DFT results

[DFT-PBEsol] InAlO3 [I4/mcm, no. 140] (remark: doubtful): mean electronic relative permittivity = 5.274
[DFT (LDA)] Ge2SiN4 [Pm, no. 6], uniaxial ε_[010] = +2%, ε⊥ = 0 (remark: doubtful): energy relative to the unstrained cell = 6.315 meV/atom